With r2SCAN+rVV10 on rescaled PBEsol geometries, we obtain for the [1-210] step (for a miscut toward (10-10)) on the (10-11) surface of Co (P6_3/mmc, no. 194) (vicinal surface: (20-21), unreconstructed, step height: one layer, terrace width: 8.0 Å, terrace termination: short d_12, edge termination: lowest PBEsol energy, min. CN: 8 (Co)) (remark: such dipoles came out smaller than the few measured ones) a dipole moment per step-edge period μ_step (positive for a work function decrease) of 0.006 D.
With RPBE on rescaled PBEsol geometries, we obtain for the B step (close-packed, with a triangular microfacet) on the Ti-ended (111) surface of TiN (Fm-3m) (unreconstructed, one layer high, from the vicinal (332) surface with terraces 13.8 Å wide, second lowest-energy edge termination in PBEsol at midway chemical potentials, whose least coordinated atom is Ti with 2 neighbours, with 0.33 fewer N atoms per period than the crystal and its terraces would have) (remark: such dipoles came out smaller than the few measured ones) a dipole moment per step-edge period μ_step (positive for a work function decrease) of 0.514 D.